Relaxed structures from a DFT study of Al on Hf's site next to Ta on Hf's site in HfO2 (P21/c)

They can include metastable forms, forms that only their symmetry keeps from distorting, and reference structures, such as a clean host or a free molecule. Many lattices were held, and may come from another functional. Learned potentials proposed many of the starting structures, and made any amorphous part.

A supercell with the defect (1 Al, 46 Hf, 96 O and 1 Ta atoms, charge +1, net moment 1 μB), relaxed in HSE06:
144
Lattice="-4.2489 10.3633 -5.2169 4.2489 10.3633 5.2169 11.0918 -5.1816 -5.2374" pbc="T T T"
Al 7.765 5.188 -8.622
O 6.282 6.412 -8.089
O 6.715 3.854 -7.725
O 6.643 8.992 -7.731
O 8.473 6.011 -7.052
O 3.397 6.083 -7.06
O 8.504 11.255 -7.066
O 8.481 0.875 -7.049
Hf 5.098 4.974 -6.778
Hf 5.087 10.127 -6.759
Hf 7.331 7.529 -6.353
Hf 7.313 2.369 -6.303
Hf 2.191 7.556 -6.307
O 8.993 -1.69 -6.03
O 9.04 3.448 -6.025
O 3.913 3.483 -6.017
O 9.025 8.645 -6.033
O -1.211 8.659 -6.009
O 3.895 8.658 -6.012
O 10.689 -3.823 -5.604
O 10.851 6.437 -5.351
O 5.752 6.452 -5.393
O 5.758 11.633 -5.36
O 10.851 11.666 -5.357
O 5.746 1.249 -5.338
O 10.858 1.231 -5.348
O 0.619 6.451 -5.337
O 0.597 11.629 -5.329
O 6.222 3.927 -5.115
O 1.098 9.117 -5.108
O 6.219 9.115 -5.119
O 8.086 12.103 -4.471
O 8.06 1.706 -4.427
O 2.949 6.881 -4.437
O 8.058 6.892 -4.444
O -2.307 11.887 -4.374
O 2.93 12.076 -4.435
Hf 9.784 -2.435 -4.165
Hf 9.762 7.991 -4.152
Hf 4.656 2.807 -4.144
Hf 9.767 2.801 -4.145
Hf -0.491 8.021 -4.125
Hf 4.662 7.993 -4.15
Hf -0.412 13.186 -4.125
Hf 4.647 13.174 -4.147
Hf 9.807 13.22 -4.138
Hf 6.89 0.197 -3.703
Hf 11.976 0.197 -3.716
Hf 1.753 5.41 -3.709
Hf 6.88 5.4 -3.711
Hf 11.988 5.389 -3.715
Hf 1.764 10.574 -3.696
Hf 6.89 10.6 -3.724
Hf 11.976 10.589 -3.708
Hf 6.869 15.76 -3.702
O 8.596 -0.908 -3.417
O 3.447 4.277 -3.388
O 8.595 4.305 -3.419
O -1.697 9.506 -3.403
O 3.465 9.474 -3.403
O 8.591 9.495 -3.427
O 8.576 14.646 -3.404
O 3.468 14.677 -3.414
O 5.31 11.699 -2.751
O 5.31 1.325 -2.729
O 10.436 1.322 -2.737
O 0.188 6.518 -2.728
O 5.307 6.505 -2.747
O 10.461 6.514 -2.733
O 0.189 11.707 -2.727
O 10.421 11.723 -2.735
O 5.309 16.877 -2.73
O 5.778 -1.336 -2.507
O 0.647 3.824 -2.519
O 5.776 3.844 -2.497
O 10.91 3.845 -2.508
O 0.648 9.033 -2.501
O 5.783 9.032 -2.498
O 10.894 9.037 -2.514
O 0.664 14.22 -2.509
O 5.779 14.217 -2.507
O 2.491 0.887 -1.789
O 7.625 0.869 -1.825
O 2.495 6.05 -1.816
O 12.778 6.019 -1.818
O 7.627 6.068 -1.831
O 2.5 11.24 -1.817
O 7.627 11.259 -1.843
O 2.494 16.443 -1.812
Hf 4.22 -0.215 -1.531
Hf 4.192 4.943 -1.528
Hf -0.915 4.963 -1.532
Hf 9.333 4.966 -1.537
Hf -0.898 10.145 -1.524
Hf 4.217 10.147 -1.534
Hf 9.328 10.153 -1.542
Hf -0.895 15.333 -1.519
Hf 4.216 15.341 -1.532
Hf 1.26 2.371 -1.157
Hf 6.448 2.364 -1.103
Hf 11.558 2.372 -1.105
Hf 1.318 7.549 -1.087
Hf 6.438 7.552 -1.1
Hf 11.556 7.566 -1.092
Hf 1.321 12.736 -1.087
Hf 6.449 12.749 -1.105
Hf 1.337 17.94 -1.067
O 8.15 3.47 -0.81
O 13.322 3.549 -0.842
O 3.023 8.66 -0.78
O 8.141 8.667 -0.801
O 3.029 13.835 -0.812
O 2.999 3.434 -0.745
O 4.87 6.433 -0.128
O 9.982 6.439 -0.128
O 4.884 11.626 -0.146
O 0.26 3.88 0.117
O 5.335 3.919 0.12
O 10.473 3.925 0.095
O 0.255 9.097 0.126
O 5.338 9.1 0.142
O 10.468 9.092 0.095
O 0.231 14.31 0.107
O 5.345 14.298 0.096
O 0.194 19.671 0.178
O 2.075 6.877 0.796
O 7.186 6.9 0.782
O 12.299 6.877 0.765
O 2.063 12.078 0.793
O 7.189 12.07 0.784
O 2.046 17.29 0.808
Hf 3.766 7.986 1.087
Hf 8.899 7.99 1.071
Hf 3.772 13.174 1.05
Hf 6.014 5.417 1.518
Hf 6.015 10.583 1.501
O 2.566 4.219 1.833
O 7.701 9.474 1.824
O 2.601 14.68 1.795
O 2.639 9.516 1.869
O 4.425 11.653 2.436
O 4.445 6.532 2.486
O 4.857 9.08 2.809
Ta 3.359 10.179 3.736
